First-principles data

transition-state theory on r2SCAN+rVV10 gives (cyclopentadienyl)tris(dimethylamido)zirconium adsorbed on a full inhibitor layer of aniline (bound by aniline → C6H6N* + ½ H2; 2.7 per nm²), less one molecule per cell, on W(110) (clean surface) (simulation cell cross-section 1.48 nm²) (remark: not checked against measurements; with estimated vibrations) an activation energy for molecular desorption from the Arrhenius equation at 250 °C of 1.85 eV, a base-10 logarithm of the Arrhenius A factor for non-dissociative desorption in s⁻¹ at 250 °C of 24.1, a log10 of the rate coefficient for molecular desorption in s⁻¹ at 150 °C of 2.1, a log10 of the rate coefficient for molecular desorption in s⁻¹ at 250 °C of 6.3 and a log10 of the rate coefficient for molecular desorption in s⁻¹ at 350 °C of 9.2. transition-state theory on r2SCAN+rVV10 predicts that Mo(CO)6 adsorbed on alpha-cristobalite SiO₂(101) with 4.9 surface hydroxyls per nm² present as single silanols (simulation cell cross-section 1.63 nm²) (remark: not checked against measurements) has an activation energy for molecular desorption from the Arrhenius equation at 250 °C of 0.44 eV, a base-10 logarithm of the Arrhenius A factor for non-dissociative desorption in s⁻¹ at 250 °C of 16.7, a log10 of the rate coefficient for molecular desorption in s⁻¹ at 150 °C of 11.4, a log10 of the rate coefficient for molecular desorption in s⁻¹ at 250 °C of 12.4 and a log10 of the rate coefficient for molecular desorption in s⁻¹ at 350 °C of 13.1. transition-state theory on r2SCAN+rVV10 gives tris(acetylacetonato)rhodium adsorbed on a full inhibitor layer of aniline (bound by aniline → C6H6N* + ½ H2; 1.9 per nm²) on Ru(0001) (clean surface) (simulation cell cross-section 1.57 nm²) (remark: not checked against measurements; with estimated vibrations) an activation energy for molecular desorption from the Arrhenius equation at 250 °C of 0.91 eV, a base-10 logarithm of the Arrhenius A factor for non-dissociative desorption in s⁻¹ at 250 °C of 18.8, a log10 of the rate coefficient for molecular desorption in s⁻¹ at 150 °C of 7.9, a log10 of the rate coefficient for molecular desorption in s⁻¹ at 250 °C of 10.0 and a log10 of the rate coefficient for molecular desorption in s⁻¹ at 350 °C of 11.4. transition-state theory on optB88-vdW//r2SCAN+rVV10 predicts that (1-ethyl-1,4-cyclohexadiene)(ethylbenzene)ruthenium adsorbed on amorphous Si3N4 with 4.3 F and 4.3 NH per nm² (1.16 nm² cell) (remark: not checked against measurements; crowded by its periodic images; one patch of a glass that a learned potential made; the slab has a lower form) has an activation energy for molecular desorption from the Arrhenius equation at 250 °C of 1.10 eV, a log10 of the rate coefficient for molecular desorption in s⁻¹ at 150 °C of 5.1, a log10 of the rate coefficient for molecular desorption in s⁻¹ at 250 °C of 7.7, a log10 of the rate coefficient for molecular desorption in s⁻¹ at 350 °C of 9.4 and a log10 of the rate coefficient for molecular desorption in s⁻¹ at 450 °C of 10.6. transition-state theory on r2SCAN+rVV10 gives HfCl4 adsorbed on a full inhibitor layer of (dimethylamino)trimethylsilane (bound by SiMe3(NMe2) → SiC5H14N* + ½ H2; 2.0 per nm²), less one molecule per cell, on bare (001) surface of tetragonal β-Mo₂N-type W₂N (simulation cell cross-section 1.46 nm²) (remark: not checked against measurements; its electronic state is in doubt; the slab has a lower form; with estimated vibrations) an activation energy for molecular desorption from the Arrhenius equation at 250 °C of 3.70 eV, a base-10 logarithm of the Arrhenius A factor for non-dissociative desorption in s⁻¹ at 250 °C of 18.6, a log10 of the rate coefficient for molecular desorption in s⁻¹ at 150 °C of -25.5, a log10 of the rate coefficient for molecular desorption in s⁻¹ at 250 °C of -17.1 and a log10 of the rate coefficient for molecular desorption in s⁻¹ at 350 °C of -11.3. transition-state theory on HSE06-D3(BJ)//r2SCAN+rVV10 predicts that MoCl5 adsorbed on a full inhibitor layer of aniline (bound by aniline + OH* → C6H6N* + H2O; 3.3 per nm²), less one molecule per cell, on hydroxylated hexagonal La₂O₃(0001) (10.0 OH/nm²) (simulation cell cross-section 1.20 nm²) (remark: not checked against measurements; the adsorbed precursor is ionized, so this holds only at about one per cell; the slab has a lower form; the surface has many forms, and lower ones may exist; with estimated vibrations) has an activation energy for molecular desorption from the Arrhenius equation at 400 °C of 1.70 eV, a log10 of the rate coefficient for molecular desorption in s⁻¹ at 250 °C of 0.2, a log10 of the rate coefficient for molecular desorption in s⁻¹ at 400 °C of 3.8 and a log10 of the rate coefficient for molecular desorption in s⁻¹ at 550 °C of 6.1. transition-state theory on rev-vdW-DF2//r2SCAN+rVV10 predicts that bis(acetylacetonato)dioxomolybdenum adsorbed on a full inhibitor layer of acetic acid (bound by AcOH + OH* → C2H3O2* + H2O; 5.4 per nm²), less one molecule per cell, on amorphous Al₂O₃ with 7.2 OH/nm² (simulation cell cross-section 1.11 nm²) (remark: not checked against measurements; one patch of a glass that a learned potential made; the reference layer relaxed to a lower form; the slab has a lower form; with estimated vibrations) has an activation energy for molecular desorption from the Arrhenius equation at 250 °C of 0.76 eV, a log10 of the rate coefficient for molecular desorption in s⁻¹ at 150 °C of 9.4, a log10 of the rate coefficient for molecular desorption in s⁻¹ at 250 °C of 11.2 and a log10 of the rate coefficient for molecular desorption in s⁻¹ at 350 °C of 12.4. transition-state theory on rev-vdW-DF2//r2SCAN+rVV10 gives methoxo(methyl)bis(methylcyclopentadienyl)hafnium adsorbed on OH/H-terminated Si(100)-(2×1) (one of each per dimer, all OH on the same side of the dimer row) (simulation cell cross-section 1.18 nm²) (remark: not checked against measurements) an activation energy for molecular desorption from the Arrhenius equation at 250 °C of 0.86 eV, a log10 of the rate coefficient for molecular desorption in s⁻¹ at 150 °C of 9.9 and a log10 of the rate coefficient for molecular desorption in s⁻¹ at 250 °C of 11.9.